DFT results

Formula & Space group & System & Theory & Remark & Result \\
\hline
niobium metal (Nb) & Im-3m & free-standing 1.88 nm thick (110) film, 8 atomic layers, 300 K, current along [1-1-1] & PBEsol + non-self-consistent spin-orbit coupling on rescaled r²SCAN geometries & not checked against measurements & G$_{ball}$/W 34.1 G₀/nm; Sharvin conductance per unit cross section G$_{Sh}$/A 1.42 ×10¹⁵ S/m²; bulk-normalized ballistic conductance per area 0.743; ratio of electrical conductivity to that of the bulk for a common constant relaxation time 0.614 \\
MnP-type NiSi(010) / about 10 Å of melt-quenched TaN / MnP-type NiSi(010) junction & - & mean of 3 small samples, listed from the bottom up, close-packed rows parallel & r²SCAN + Landauer transport & this method missed its lab check on sharp joins of pure metals; a learned potential made the glass & specific resistance 5.52 fΩ m² \\